Simulation summary

1. Sn₃Bi₂Te₆ (C2/m): HSE calculated minimum direct energy gap 0.34 eV
2. TaLuNaRb₃O₆ (C2): r2SCANh calculated minimum direct energy gap 5.19 eV, volumetric mass density 6.54 g/cm³, energy above the lowest-energy combination of other phases 61 meV per atom
3. Sc₂NF₃ (R3̄m): HSE calculated minimum direct energy gap 4.73 eV
4. AuSbTe (C2/c): HSE calculated minimum direct energy gap 0.70 eV
5. Ru₂GdSb (Fm3̄m): HSE calculated minimum direct energy gap 0.27 eV
6. PdRb₆Ge₂S₈ (P1̄): HSE calculated minimum direct energy gap 3.00 eV, calculated Eg^SOC 3.00 eV
7. ZrBa₂Te₂Se₂ (Pbam): HSE calculated minimum direct energy gap 1.27 eV
8. ScYTe₂Se₂ (P2₁/c): HSE calculated minimum direct energy gap 1.07 eV
9. AlScO₃ (P6₃cm): HSE calculated minimum direct energy gap 6.35 eV
10. Si₇As₅ (P2/m): HSE calculated minimum direct energy gap 1.82 eV
11. Au₅Ag₃S₄ (R3̄m): HSE calculated minimum direct energy gap 1.50 eV
12. RhZrAs (F4̄3m): HSE calculated minimum direct energy gap 1.98 eV